First-principles data

We ran r2SCAN+U shifted to the HSE06 gap on RhGaCoO4 [P4122, #91] and found that its photon energy hν at the 1 per micron onset of direct absorption is 3.68 eV, its computed absorption edge offset above Eg is 0.17 eV, its photon energy hν at the 10 per micron onset of direct absorption is 4.05 eV, its optical absorption coefficient for vertical transitions at a wavelength of 589 nm is 0.00 per μm and its theoretical maximum power conversion efficiency of a 0.5 μm thick solar cell from direct absorption is 0.6 %.
We ran r2SCAN+U shifted to the HSE06 gap on potassium manganese fluoride [I4/mcm, #140] and found that its photon energy hν at the 1 per micron onset of direct absorption is 6.31 eV, its computed absorption edge offset above Eg is 1.10 eV, its photon energy hν at the 10 per micron onset of direct absorption is 6.86 eV, its optical absorption coefficient for vertical transitions at a wavelength of 589 nm is 0.00 per μm and its theoretical maximum power conversion efficiency of a 0.5 μm thick solar cell from direct absorption is 0.0 %.
When silver lanthanum molybdate [P-3m1, #164] is calculated with r2SCAN shifted to the HSE06 gap, the photon energy hν at the 1 per micron onset of direct absorption is 4.75 eV, the computed absorption edge offset above Eg is 0.00 eV, the photon energy hν at the 10 per micron onset of direct absorption is 4.77 eV, the optical absorption coefficient for vertical transitions at a wavelength of 589 nm is 0.00 per μm and the theoretical maximum power conversion efficiency of a 0.5 μm thick solar cell from direct absorption is 0.0 %.
When HfInCsF6 [P312, #149] is calculated with r2SCAN shifted to the HSE06 gap, the photon energy hν at the 1 per micron onset of direct absorption is 5.08 eV, the computed absorption edge offset above Eg is 0.22 eV, the photon energy hν at the 10 per micron onset of direct absorption is 5.08 eV, the optical absorption coefficient for vertical transitions at a wavelength of 589 nm is 0.00 per μm and the theoretical maximum power conversion efficiency of a 0.5 μm thick solar cell from direct absorption is 0.0 %.